With r²SCAN, we obtain for a Pb substitutional on Sn in Sn₂Ge₃Si₃ [Amm2] (1 in 8) an a of 4.122 angstrom, a b lattice parameter of 8.201 angstrom, a cell length c of 11.69 angstrom, an average of the 4 shortest interatomic distances from the doping site of 2.633 angstrom and a relative variation of the volume per atom of 0.558 %. With r²SCAN, we obtain for Mg₂Rh₅ZnB₂ [P4/mbm] an a of 9.325 angstrom and a cell length c of 2.910 angstrom. With HSE06, we obtain for InAl3PSb3 [Pm] an a of 7.450 angstrom, a b lattice parameter of 4.291 angstrom, a cell length c of 7.492 angstrom, a volumetric mass density of 4.352 g/cm3, an avg. NN distance rNN of 2.554 angstrom and a mean separation ⟨d⟩ between phosphorus and its 4 closest neighbors of 2.513 angstrom. With r²SCAN, we obtain for Pt substituting for Rh in CuRhSiS4 [Imma] (1 in 4) an a of 6.850 angstrom, a b lattice parameter of 7.013 angstrom, a cell length c of 9.681 angstrom, an average of the 6 shortest interatomic distances from the doping site of 2.399 angstrom and a relative variation of the volume per atom of 0.722 %. With r²SCAN, we obtain for a Sn substitutional on Al in Y₃AlC₃ [Pmma] (1 in 4) an a of 7.088 angstrom, a b lattice parameter of 3.581 angstrom, a cell length c of 10.00 angstrom, a ⟨dNN⟩ at the dopant site of 2.230 angstrom and a relative variation of the volume per atom of 0.804 %. Calculations on Ba2Sr3Ca4 [C2/m] with r²SCAN yield an a of 18.08 angstrom, a b lattice parameter of 5.880 angstrom and a cell length c of 9.345 angstrom. Calculations on an As substitutional on Cu in L12 AuCu₃ [Pm3̄m] (1 in 24) with r²SCAN yield an a of 3.754 angstrom, an average of the 12 shortest interatomic distances from the doping site of 2.700 angstrom and a relative variation of the volume per atom of 1.375 %. Calculations on Ba₂MgBi₂ [Ibam] with HSE06 yield an a of 7.558 angstrom, a b lattice parameter of 14.60 angstrom, a cell length c of 7.187 angstrom, a volumetric mass density of 6.005 g/cm3, an avg. NN distance rNN of 3.198 angstrom and a mean separation ⟨d⟩ between magnesium and its 4 closest neighbors of 2.944 angstrom.